Ti3Ru2Al3 (Pmm2) by GGA-PBE => energy of formation -0.48 eV/atom
AuInTe2 (P-6m2), external pressure of 2 GPa by DFT-LDA => volume 30.9 Å³/atom
NaAg2Br2I (P3m1), biaxially strained by +2% in the (11-20) plane by GGA-PBEsol => strain normal to the (11-20) plane -2.182 %
Sc2AuAlGe2 (Pmm2) by GGA-PBEsol => density of states within about 0.2 eV of the Fermi level 0.442 states/eV per atom